Simulation summary

When the Ca–Ta complex (Ca_Hf–Ta_Hf) in m-HfO₂ (charge 0, spin 1/2, about C1 symmetry, nucleus: Ta with 7 O at 1.87 to 2.24 Å, part of the defect, 3.85 Å from the atom with the most spin) is calculated with PBEsol on HSE06 geometries (remark: this charge is never the stable one), the Voronoi atomic spin population ρ is -0.001 electrons.